Computed values

NaEuPO4 in Cmcm, #63 / r2SCAN shifted to the HSE06 gap / refractive index along the a axis at 589 nm: 1.68 / n_b(589 nm): 1.68 / refractive index for 589 nm light polarised parallel to the c-axis: 1.83
Cs3AlGe2O7 in C2/c, #15 / r2SCAN shifted to the HSE06 gap / refractive index for 589 nm light polarised parallel to the c-axis: 1.66 / n_b(589 nm): 1.67 / refractive index at 589 nm normal to the bc plane: 1.68
KNaZnCl4 in P21/m, #11 / r2SCAN+rVV10 shifted to the HSE06 gap / n_b(589 nm): 1.65 / refractive index at 589 nm at 17° to the c axis: 1.66 / refractive index at 589 nm for light polarized at 34° to a: 1.66
C18H15AgN4O4 in P-1, #2 / r2SCAN+rVV10 shifted to the HSE06 gap / refractive index n at 36° from [010] (λ = 589 nm): 1.60 / refractive index at 589 nm for light polarized at 29° to a: 1.91 / refractive index at 589 nm at 38° to the c axis: 1.97
Mo3Te2Se4 in P-6m2, #187 / r2SCAN+rVV10 shifted to the HSE06 gap / ordinary index n_o at 589 nm (E ⊥ c): 4.51 / refractive index for 589 nm light polarised parallel to the c-axis: 3.65
Cu2MgO4 in Cmcm, #63 / r2SCAN shifted to the HSE06 gap / refractive index along the a axis at 589 nm: 5.76 / n_b(589 nm): 6.29 / refractive index for 589 nm light polarised parallel to the c-axis: 4.47
K2Na2Gd4Nb2O13 in C2/c, #15 / r2SCAN shifted to the HSE06 gap / refractive index at 589 nm at 57° to the c axis: 1.92 / refractive index at 589 nm for light polarized at 30° to a: 1.93 / n_b(589 nm): 1.94
C12H8CoN10 in C2/m, #12 / r2SCAN+rVV10 shifted to the HSE06 gap / refractive index at 589 nm for light polarized nearly perpendicular to the ab plane: 1.75 / n_b(589 nm): 1.82 / refractive index at 589 nm for light polarized at 5° to a: 1.88
Sr2CaAs2 in Ibam, #72 / r2SCAN+rVV10 shifted to the HSE06 gap / refractive index along the a axis at 589 nm: 3.22 / n_b(589 nm): 3.19 / refractive index for 589 nm light polarised parallel to the c-axis: 3.40
C2H18CdN2O12S2 in P-1, #2 / r2SCAN+rVV10 shifted to the HSE06 gap / refractive index n at 17° from [010] (λ = 589 nm): 1.54 / refractive index at 589 nm for light polarized at 37° to a: 1.56 / refractive index at 589 nm at 26° to the c axis: 1.56
ZrVO4 in C2/m / r2SCAN+U shifted to the HSE06 gap / refractive index at 589 nm for light polarized at 9° to a: 2.04 / n_b(589 nm): 2.11 / refractive index at 589 nm for light polarized nearly perpendicular to the ab plane: 2.23
Ca8Zn4Ge5Si3O28 in P1, #1 / r2SCAN shifted to the HSE06 gap / refractive index at 589 nm at 29° to the c axis: 1.73 / refractive index at 589 nm for light polarized at 7° to a: 1.74 / refractive index n at 52° from [010] (λ = 589 nm): 1.75
Rb2HgCl4 in P21/m, #11 / r2SCAN+rVV10 shifted to the HSE06 gap / n_b(589 nm): 1.71 / refractive index at 589 nm nearly normal to the bc plane: 1.73 / refractive index at 589 nm at 9° to the c axis: 1.75
BiTeCl (bismuth tellurium chloride) in P3m1, #156 / r2SCAN+rVV10 shifted to the HSE06 gap / ordinary index n_o at 589 nm (E ⊥ c): 3.73 / refractive index for 589 nm light polarised parallel to the c-axis: 3.15
Sr3CeNp2N6 in C2/m, #12 / r2SCAN shifted to the HSE06 gap / refractive index at 589 nm for light polarized nearly perpendicular to the ab plane: 2.42 / refractive index at 589 nm for light polarized at 34° to a: 2.46 / refractive index n at 33° from [010] (λ = 589 nm): 2.55
C19H14F3N3 in P-1, #2 / r2SCAN+rVV10 shifted to the HSE06 gap / refractive index n at 49° from [010] (λ = 589 nm): 1.54 / refractive index at 589 nm for light polarized at 30° to a: 2.01 / refractive index n at 42° from [010] (λ = 589 nm): 2.42
EuCuSF in P4/nmm, #129 / r2SCAN shifted to the HSE06 gap / ordinary index n_o at 589 nm (E ⊥ c): 2.62 / refractive index for 589 nm light polarised parallel to the c-axis: 2.41
Ag3At2Cl in Imm2, #44 / r2SCAN shifted to the HSE06 gap with spin–orbit coupling / refractive index along the a axis at 589 nm: 2.83 / n_b(589 nm): 2.85 / refractive index for 589 nm light polarised parallel to the c-axis: 2.59
C7H5BrN2 in P21/c / r2SCAN+rVV10 shifted to the HSE06 gap / n_b(589 nm): 1.66 / refractive index at 589 nm at 7° to the c axis: 1.88 / refractive index at 589 nm nearly normal to the bc plane: 2.29
Rb3TbEr2S6 in C2/m, #12 / r2SCAN+rVV10 shifted to the HSE06 gap / index of refraction at 589 nm for light polarized perpendicular to the ab-plane: 2.17 / n_b(589 nm): 2.28 / refractive index along the a axis at 589 nm: 2.28
(C6H8N2)(C6Br2F4) in P-1, #2 / r2SCAN+rVV10 shifted to the HSE06 gap / refractive index at 589 nm for light polarized at 26° to a: 1.65 / refractive index n at 39° from [010] (λ = 589 nm): 1.72 / refractive index at 589 nm at 37° to the c axis: 1.98
InTaF6 in P1, #1 / r2SCAN shifted to the HSE06 gap / refractive index at 589 nm at 35° to the c axis: 1.70 / refractive index n at 34° from [010] (λ = 589 nm): 1.70 / refractive index at 589 nm at 59° to the c axis: 1.73
La2Cl3 (lanthanum sesquichloride) in C2/m, #12 / r2SCAN+rVV10 shifted to the HSE06 gap / n_b(589 nm): 2.32 / refractive index at 589 nm at 27° to the c axis: 2.09 / refractive index at 589 nm for light polarized at 53° to a: 2.57
marcasite-type osmium diphosphide / r2SCAN shifted to the HSE06 gap / refractive index along the a axis at 589 nm: 4.47 / n_b(589 nm): 4.41 / refractive index for 589 nm light polarised parallel to the c-axis: 4.01
CsNaU2O7 in P4/mmm, #123 / r2SCAN shifted to the HSE06 gap with spin–orbit coupling / ordinary index n_o at 589 nm (E ⊥ c): 2.04 / refractive index for 589 nm light polarised parallel to the c-axis: 2.02
SrBiCuSe3 in P21/m, #11 / r2SCAN shifted to the HSE06 gap with spin–orbit coupling / refractive index at 589 nm for light polarized at 16° to a: 3.50 / n_b(589 nm): 3.71 / refractive index at 589 nm at 28° to the c axis: 3.77
TlYCdCl6 in P-31c, #163 / r2SCAN+rVV10 shifted to the HSE06 gap / ordinary index n_o at 589 nm (E ⊥ c): 1.84 / refractive index for 589 nm light polarised parallel to the c-axis: 1.83
RbTl2UCl6 in R3, #146 / r2SCAN+U shifted to the HSE06 gap / ordinary index n_o at 589 nm (E ⊥ c): 1.82 / refractive index for 589 nm light polarised parallel to the c-axis: 1.81
Tl3Y3HfS8 in R-3m, #166 / r2SCAN+rVV10 shifted to the HSE06 gap / ordinary index n_o at 589 nm (E ⊥ c): 2.69 / refractive index for 589 nm light polarised parallel to the c-axis: 2.78
NiRhF6 in R-3 / r2SCAN+U shifted to the HSE06 gap / ordinary index n_o at 589 nm (E ⊥ c): 2.03 / refractive index for 589 nm light polarised parallel to the c-axis: 2.19
MgTaNbO6 in P-31c, #163 / r2SCAN shifted to the HSE06 gap / ordinary index n_o at 589 nm (E ⊥ c): 2.24 / refractive index for 589 nm light polarised parallel to the c-axis: 2.01
Sr4N2ClF in R-3m / r2SCAN shifted to the HSE06 gap / ordinary index n_o at 589 nm (E ⊥ c): 2.18 / refractive index for 589 nm light polarised parallel to the c-axis: 2.19